DFT results

When Mg4NiPt2 [R-3m] is calculated with r²SCAN, the number of electrons in occupied 3d states per Ni atom is 9.1, the nickel 3d band centre (filled states only, Fermi level at zero) is -1.12 eV, the number of electrons in occupied 5d states per Pt atom is 9.5 and the platinum 5d band centre (filled states only, Fermi level at zero) is -3.34 eV. When ordered Cd0.5Zn0.5Te [P-4m2] is calculated with r2SCAN shifted to the HSE06 gap+SOC, the calculated offset of the absorption onset above the band gap is 0.11 eV, the absorption threshold for vertical transitions at α = 10 μm⁻¹ is 2.92 eV, the α_dir(589 nm) is 3.6 per μm and the limiting efficiency of a 0.5-micrometre-thick solar cell based on the direct absorption spectrum is 27.1 %.